1. monoclinic ZrO2, vacant O site paired with La incorporated on the Zr sublattice, charge 0, spin 1/2, on the O site with 3 Zr at a mean 2.09 Å, about C1 symmetry, nucleus: Zr with 7 O at 2.04 to 2.29 Å, 3.46 Å from the atom with the most spin: DD-PBE0 on HSE06 geometries (remark: hardly checked against measurements for such a metal; the orbital term is left out, and may be large; the isotropic part lacks core polarization) axial ⁹¹Zr hyperfine coupling b (A∥ = a + 2b) -0.67 MHz